First-principles data

* Rb2PoBr2Cl4 (I4/m): r²SCAN+rVV10 mean Bader basin volume (Rb) 28.8 Å³, mean Bader basin volume (Po) 18.9 Å³, mean Bader basin volume (Br) 38.6 Å³, mean Bader basin volume (Cl) 33.1 Å³
* BaNbS3 (P63/mmc): r²SCAN mean Bader basin volume (Ba) 26.7 Å³, mean Bader basin volume (Nb) 12.0 Å³, mean Bader basin volume (S) 26.7 Å³
* Y2TeSe (P63/mmc): r²SCAN+rVV10 mean Bader basin volume (Y) 16.6 Å³, mean Bader basin volume (Te) 39.6 Å³, mean Bader basin volume (Se) 31.7 Å³
* NaPd5As2 (Immm): r²SCAN mean Bader basin volume (Na) 9.4 Å³, mean Bader basin volume (Pd) 18.7 Å³, mean Bader basin volume (As) 17.9 Å³